DFT results

Q: What does r2SCAN+rVV10 give for a surface Ti atom (bonded to 5 N, and to Br of the adsorbate; 0.1 Å below the adsorbate-free surface's top heavy atom; one of 3 alike) beside reacted SiBr4 (split into Br3Si (on Ti) and Br (on Ti)) on bare TiN(100) (coverage 0.86 per nm²) (remark: other products may be lower)?
A: The Ti-N bond length (min) is 2.06 angstrom, the max. Ti-N bond distance is 2.12 angstrom and the r(Ti_surf–Br_ads) is 2.81 angstrom.

Q: What does HSE06+D3(BJ)//r2SCAN+rVV10 give for a 4-atom Ta cluster on bare β-Si3N4(0001) (unreacted with the surface) (remark: the same calculation in r2SCAN+rVV10 missed its lab check; an atom lies within the surface; rests on an intact structure that is metastable against reacting with the surface; the surface is metastable, as it has a lower form)?
A: The energy of the heaped or upright form relative to the flat-lying form is -0.66 eV.

Q: What does ωB97X-D3(BJ) give for the homogeneous gas reaction in which Mo(CH2CHCH2)4 and Al(CH3)3 swap ligands to yield Mo(CH2CHCH2)3(CH3) and Al(CH2CHCH2)(CH3)2?
A: The molar reaction entropy ΔrS at T = 298 K and p = 1 bar is 42.3 J/(mol K) and the zero-point vibrational energy contribution to the heat of reaction is -7.2 kJ mol⁻¹.

Task: estimate the RPBE//r2SCAN+rVV10 result for the reaction Al* + 3 F* + 2 NMe3(g) → Al vacancy + AlF3(NMe3)2(g) at a top Al atom (originally bonded to 3 F and 3 O) on fluorinated α-Al2O3(0001), with 10.2 F per nm² (in a rebuilt form of the surface, 1.37 nm² cell) (remark: not checked against measurements; the surface has many rebuilt forms, and lower ones may exist).
Answer: overall energy of reaction per atom etched 0.89 eV

Task: estimate the HSE06 result for a silicon vacancy close to the Si(001)/Al2O3 interface (3.0 Å into the Si from interface 2, the lower (001) face of Si against Al2O3, at a site bonded to 4 Si) (remark: one site in one model; a broken-symmetry spin state; this method missed its lab check; includes rebonding).
Answer: ε_vert(0→-1) − EV(Si) 0.99 eV, lattice relaxation energy following the vertical 0 → -1 transition 0.30 eV, ε_vert(-1→0) − EV(Si) 0.07 eV, lattice relaxation energy following the vertical -1 → 0 transition 0.62 eV and ΔQ (0/-1) 12.6 amu^½ Å

Task: estimate the r2SCAN with semicore states result for an O atom (bonded to 1 Ga and 2 Zn at 1.78 to 1.96 Å) in a-GaZnO (Ga:Zn = 1:1) (quenched structure 4, no defects) (remark: such values missed their lab check; a learned potential made the glass).
Answer: nuclear quadrupole coupling constant C_Q of ¹⁷O 4.31 MHz

Task: estimate the r2SCAN+rVV10 result for a supported Nb cluster (2 atoms) on clean TiO2(110) in the rutile structure (most stable of the structures adsorbed flat) (remark: its magnetic state differs between methods; depends on the slab's thickness).
Answer: minimum Nb-Nb interatomic distance in the cluster 2.80 angstrom, shortest interatomic distance to O in the surface 2.01 angstrom, cluster charge by Bader (QTAIM) partitioning 2.10 e, Σm_Hirshfeld over the cluster atoms (spin only) 3.4 μB and cluster adhesion energy referenced to the unrelaxed gas-phase cluster in its supported shape (positive means bound) 8.36 eV

Task: estimate the r2SCAN+rVV10 result for a Pca2_1 Hf0.5Zr0.5O2 (001) slab in vacuum (6 cation layers) (polarization along c, alternating Hf and Zr planes, 1×2 surface cell, 2 × (OH⁻ on +P, H⁺ on −P), 1 Ca on Hf sites and 1 O vacancy per 53 Å² cell, dopants in the surface cation layer on the +P side) (remark: not checked against measurements; includes a lasting rearrangement of the host).
Answer: mean effective coordination number (ECoN) of Ca 5.1, average bond length around calcium 2.388 angstrom, average Bader charge of Ca 1.64 e, separation of the closest Ca–V_O pair 1.96 angstrom and change in bond vectors far from the dopant atoms (mean) 0.01 angstrom

Task: estimate the PBEsol on HSE06 geometries result for a defect pair of substitutional gold and iron at an interstitial site in diamond cubic Si (charge 0, spin 3/2, about Cs symmetry, nucleus: Au with 4 Si at 2.33 to 2.47 Å and 1 Fe at 2.56 Å, part of the defect, 2.56 Å from the atom with the most spin) (remark: transition-metal guests' couplings missed their lab check; another electronic state than HSE06's; not a gapped ground state in this method).
Answer: A_iso(¹⁹⁷Au) 15.2 MHz and dipolar part T of the ¹⁹⁷Au hyperfine coupling (A∥ = a_iso + 2T) 1.89 MHz

Q: What does r2SCAN-D4/SMD//B3LYP-D4 give for the aqueous cleavage of the Ge-Ge bond of GeH3-GeH3 (a cluster model of germanium) by water (helped by H3PO4) (3 extra explicit H2O, [etchant] = 1 M, direct route, no adduct) (remark: this method missed its lab check; ωB97M-V's barriers for Ge and SiGe are far above those from measured etch rates)?
A: The activation free energy at 25 °C (largest rise from the reactants or any earlier minimum) is 169.2 kJ mol⁻¹ and the log10 of the Eyring rate constant per bond (s⁻¹) at 25 °C and 1 M etchant is -16.8.

Q: What does r2SCAN-D4/SMD//B3LYP-D4 give for the aqueous oxidation of the Ge-Si bond of Ge(SiH3)2(OH)-SiH3 (a cluster model of SiGe) by ClO⁻ (3 further explicit waters, etchant at 1 mol/L, multistep oxidation) (remark: this method missed its lab check; the change with temperature is unreliable; only the oxidant's O transfer was searched, and its Cl transfer may be much faster; ωB97M-V's barriers for Ge and SiGe are far above those from measured etch rates)?
A: The log10 of the Eyring rate constant per bond (s⁻¹) at 80 °C and 1 M etchant is 6.0.

Q: What does PBE0-D3(BJ) on r2SCAN+rVV10 geometries give for one Xe atom in amorphous GeSe2 (at one cell's lowest site, centred 1.84 Å from the nearest atom of the undisturbed glass, closest contact Xe to Se 3.60 Å) (remark: not checked against measurements; a learned potential made the glass; counted from a lower form of the glass)?
A: The ΔE_sol (free gas → dissolved state, negative if exothermic) is -0.28 eV.

Q: What does RPBE//r2SCAN+rVV10 give for the reaction SiMe3* → SiMe2* + Me* (further dissociation; following SiMe3(NMe2) → SiMe3* + NMe2*; the grafted Si is bonded to one Rh of the surface) on adsorbate-free Rh(111) (A = 0.99 nm² per surface cell) (remark: not checked against measurements; its electronic state is in doubt; r2SCAN+rVV10's magnetism here may be an artefact)?
A: The activation barrier is 0.35 eV and the activation energy for the back reaction is 0.13 eV.

Task: estimate the HSE06 result for Al on Zr's site next to Ga on Zr's site in monoclinic ZrO2 (P21/c) (charge -1, spin 1/2, about C1 symmetry, nucleus: O with 1 Al at 1.94 Å and 1 Zr at 2.23 Å, with the most spin) (remark: this charge is never the stable one).
Answer: spin-up minus spin-down p occupation in the atom's PAW sphere 0.662 electrons

Q: What does rev-vdW-DF2 give for CH3N* → CH2N* + H* on θ-CuAl2(101) (Al/Cu-terminated) (remark: this method missed its lab check)?
A: The barrier height from the adsorbed reactant to the transition state is 1.36 eV.

Task: estimate the r2SCAN result for a defect pair of a substitutional hafnium impurity at the gallium site and a substitutional nitrogen impurity at the oxygen site in monoclinic Ga2O3 (most stable geometry for each charge state) (remark: the pair may not be bound; not checked against measurements).
Answer: relaxation volume at charge +2, Fermi level at the top of the valence band 10.6 Å3, relaxation volume for q = +2, EF at the CBM 25.0 Å3, strain derivative of the defect formation energy, dE_f/dε, for biaxial tension in the (001) plane, q = +2, EF at the VBM -328 meV/% and dE_f/dε (uniaxial stress ∥ [100], tensile ε > 0, q = +2, EF = E_VBM) -124 meV/%

Q: What does r2SCAN give for InAlP2 (P-4m2) with a substitutional Si concentration of 6.8×10²⁰/cm³ (6.25% of Al lattice sites) (ordered alloy, neutral dopants in a periodic supercell, undoped r2SCAN lattice parameters, without SOC) (remark: not checked against measurements)?
A: The number of free electrons donated by each dopant atom is 1.

Task: estimate the HSE06 result for O on N's site with added H near the interface of pseudomorphic Al0.25Ga0.75N on GaN(0001) (distance from interface 1 4.2 Å, within GaN, (0001) Ga-face in contact with Al0.25Ga0.75N) (remark: one site in one model; the passivant doesn't stay bonded at the defect).
Answer: total spin moment in charge state +2 0.00 μB

Q: What does transition-state theory on PBEsol give for an isolated Ge adatom on Mo(100) (remark: the same calculation in r2SCAN+rVV10 missed its lab check on barriers; the prefactor is assumed, and may be tenfold off)?
A: The exchange rate per path with a surface atom at 25 °C is 3e-19 s⁻¹, the exchange rate per path with a surface atom at 100 °C is 5.8e-13 s⁻¹, the exchange rate per path with a surface atom at 250 °C is 8.3e-06 s⁻¹ and the exchange rate per path with a surface atom at 400 °C is 0.078 s⁻¹.

Q: What does PBEsol ΔSCF on r2SCAN+rVV10 geometries give for a Ta atom (bonded to 5 N, and to N of the surface) of intact adsorbed Ta(NMe2)5 on distorted, bare (100) slab of cubic TaN (coverage 0.65 × 10¹⁴ cm⁻²) (remark: its lab check passed, but had no case like this; the thin slab distorts; the surface is metastable, as it has a lower form; partly dissociated, with a bond stretched by over 18%; the slab is probably too thin, so it may be 0.4 eV off; its calibration, in a metal, may not carry over; less sure for a transition metal in a compound)?
A: The Ta 4f7/2 BE (vs. EF, one-point calibration to experiment) is 24.16 eV.

Task: estimate the r2SCAN+rVV10 result for layered h-Zn0.67Mg0.33O (constrained flat) with 4.17 cat.% Li and charge-compensating oxygen vacancies (2.08% of O sites) (zero external stress, random alloy modelled by one Zn30Mg16Li2O47 SQS).
Answer: cell volume normalised by the number of cation sites 22.17 Å3 and c/a axial ratio 1.250

Task: estimate the HISS result for a defect pair of a substitutional oxygen impurity at the carbon site and hydrogen at an interstitial site in 4H-SiC (at the h site of C, total magnetic moment 0 μ_B for q = +3 and 1 μ_B for q = +2) (remark: one charge is never the lowest (negative U); the pair isn't bound at some charges; one vibration describes it poorly; such values missed their lab check).
Answer: Huang–Rhys factor in charge state +3, starting from the geometry of charge state +2 17, effective phonon frequency ħΩ for charge state +3 in the +3/+2 configuration coordinate diagram 55 meV, Huang–Rhys factor in charge state +2, starting from the geometry of charge state +3 17, effective phonon frequency ħΩ for charge state +2 in the +3/+2 configuration coordinate diagram 52 meV and FWHM at 0 K of the luminescence from hole capture by a centre of charge +2 0.35 eV

Task: estimate the r2SCAN on r2SCAN+rVV10 geometries result for the reaction Si-Si + H2 → Si-H + H-Si of one molecule with one Si-Si bond in a-SiOₓ (x = 1.5, Si44O66 model) (at one 2.36 Å Si–Si bond chosen for both a low-energy transition state and a low-energy product, with the attacked Si bonded to 2 O and 2 Si and the leaving Si bonded to 2 O and 2 Si at 100°, 101° and 108° to the bond) (remark: the same calculation in r2SCAN+rVV10 missed its lab check on reaction energies; the glass is a bond-switching model).
Answer: reaction energy ΔE referenced to the isolated molecule and the bare glass, negative if favorable -0.71 eV

Q: What does PBEsol give for BaZrO3 (Pm-3m) (cubic perovskite structure, stretched along [111] with the remaining stresses relaxed to zero) (remark: the same calculation in r2SCAN missed its lab check; in r2SCAN an instability sets in before the peak)?
A: The ideal tensile strength σ_ideal at the first Cauchy stress maximum is 53.3 GPa.

Task: estimate the HISS result for N on Si's site near the interface of SiO2 on Si(001) (1.5 Å into the Si from interface 2, at a site bonded to 2 O + 2 Si) (remark: one site in one model; a nearby site is lower; a lower state of another sort isn't counted; includes a wider rearrangement of the stack; its rebonding leaves an atom further out short of a bond; the same calculation in HSE06 missed its lab check).
Answer: U_eff = E(q+1) + E(q−1) − 2E(q) at q = 0 0.68 eV, U_eff = E(q+1) + E(q−1) − 2E(q) at q = -1 3.61 eV and U_eff = E(q+1) + E(q−1) − 2E(q) at q = -2 -2.50 eV

Task: estimate the HSE06 result for vanadium on Zr's site in free-standing monolayer ZrNCl (β) (remark: a hybrid suits the metal reservoir poorly; not checked against measurements).
Answer: formation energy when neutral (from bcc V and hcp Zr) 2.88 eV

Task: estimate the r2SCAN with half a core hole result for an O atom (neighbours Ga at 1.81 Å (which has 4 O), Zn at 1.90 Å (4 O), Zn at 1.95 Å (5 O)) in a-GaZnO (Ga:Zn = 1:2) (melt-quench model no. 2, without defects, 1 eV smearing, energy calibration from the experimental ZnO peak position) (remark: such values missed their lab check; a learned potential made the glass).
Answer: oxygen K-edge photoabsorption onset (defined by σ reaching 0.25 Mb) 532.45 eV, absorption-weighted mean photon energy ⟨E⟩ at the O K edge from 528 to 548 eV 538.90 eV, E_peak (O K-edge XAS, peak 1 of 2) 535.8 eV and E_peak (O K-edge XAS, 2nd of 2 peaks) 537.2 eV

Task: estimate the harmonic transition-state theory on RPBE//rev-vdW-DF2 result for the SiH2Cl2* → SiH2Cl* + Cl* step on PtSi(011) with Si termination, axes b < a < c, and 17.7 Pt per nm² preadsorbed (in-plane cell area 1.58 nm²) (remark: an adsorbed state may be short-lived; the path may rise further; only an estimate, as no saddle converged; further bonds break past the saddle).
Answer: log10(k_rev/s⁻¹) at 300 °C, per site at unit coverages 5.3

Task: estimate the DD-RSH-CAM result for a substitutional gallium impurity at the zinc site in ordered Mg0.5Zn0.5O (Pmc21) (alloy with ordered site occupancies) (remark: this method missed its lab check).
Answer: upper limit of the stable charge-state range 1 e and lowest stable charge state q 0.00 e

Task: estimate the ωB97M-V/SMD//B3LYP-D4 result for the fourth transition state in the aqueous cleavage of the Si-N bond of SiF3-NHSiH3 (a cluster model of silicon nitride) by HF2⁻ with NH4⁺ (3 further explicit waters, etchant at 1 mol/L, its parts already together, associative path; at this point: 2 H transfers).
Answer: WBI of the Si–N bond to the leaving group 0.41, IAO charge on the central Si atom 1.96 e and q_IAO(leaving N) -0.94 e

Task: estimate the ωB97X-D3(BJ) result for the gas-phase ligand exchange (hfac)Rh(CO)2 + HCOOH → Rh(HCOO)(CO)2 + hfacH (Hhfac: hexafluoroacetylacetone (enol), hfac: hexafluoroacetylacetonate).
Answer: molar reaction entropy ΔrS at T = 298 K and p = 1 bar 16.8 J/(mol K) and zero-point vibrational energy contribution to the heat of reaction 0.9 kJ mol⁻¹

Q: What does r2SCAN+rVV10 give for a C atom (bonded to O and 2 C) of intact adsorbed acetylacetone (enol) on In2O3(111) (bixbyite, clean surface) (coverage 0.56 × 10¹⁴ cm⁻²) (remark: at best metastable, as a reacted form is lower)?
A: The d(C–O) is 1.35 angstrom, the length of the shortest carbon–carbon bond is 1.35 angstrom, the longest C–C bond length is 1.49 angstrom and the vertical position with respect to the top non-H surface atom prior to adsorption is 1.7 angstrom.